Crystal & Symmetry & Theory & Result \\
\hline
K3PmDy2O6 & C2/m & DFT-r2SCAN & electron mass (at 6° from [101]) 0.67 m_e; electron mass (along b) 0.70 m_e; electron mass (at 10° from [10−1]) 0.72 m_e \\
BaCdGa$_{4}$O$_{8}$ & Imm2 & DFT-r2SCAN & electron mass (along b) 0.31 m_e; electron mass (along c) 0.32 m_e; electron mass (along a) 0.33 m_e \\
Ca$_{2}$LuSbO$_{6}$ & C2/m & DFT-r2SCAN & electron mass (along b) 0.41 m_e; electron mass (normal to the bc plane) 0.44 m_e; electron mass (along c) 0.48 m_e \\
NdSmO2Cl2 & P4mm & DFT-r2SCAN & electron mass (in the ab plane) 0.46 m_e; electron mass (along c) 0.71 m_e \\
C$_{14}$H$_{22}$N$_{2}$NiO$_{4}$S$_{4}$ & P-1 & r2SCAN+rVV10 & electron mass (along a) 2.5 m_e; electron mass (at 14° from the normal to the ac plane) 3.1 m_e; electron mass (normal to the ab plane) 21 m_e \\
Tl$_{3}$PmAc$_{2}$S$_{6}$ & C2/m & r2SCAN+rVV10 & electron mass (at 2° from a) 0.74 m_e; electron mass (along b) 1.2 m_e; electron mass (at 2° from the normal to the ab plane) 2.1 m_e \\
Li$_{2}$CePrO$_{2}$Te$_{2}$ & P4mm & DFT-r2SCAN & electron mass (in the ab plane) 9.1 m_e; electron mass (along c) 12 m_e \\
Ca4RuO6 & R-3c & DFT-r2SCAN & electron mass (in the ab plane) 5.3 m_e; electron mass (along c) 6.8 m_e \\
C$_{10}$H$_{10}$O$_{4}$ & P-1 & r2SCAN+rVV10 & electron mass (at 11° from a) 4.2 m_e; electron mass (at 8° from c) 28 m_e; electron mass (at 14° from the normal to the ac plane) 37 m_e \\
Ce4WO10 & I4/m & r2SCAN+U & electron mass (in the ab plane) 18 m_e; electron mass (along c) 16 m_e \\
CaMg$_{5}$Sb$_{4}$ & P-3m1 & r2SCAN+rVV10 & electron mass (in the ab plane) 0.24 m_e; electron mass (along c) 1.1 m_e \\
CsLiPb$_{2}$Cl$_{6}$ & P1 & r2SCAN+rVV10 & electron mass (at 9° from [11−1]) 0.49 m_e; electron mass (at 12° from [1−11]) 1.3 m_e; electron mass (at 16° from [1−1−1]) 5.1 m_e \\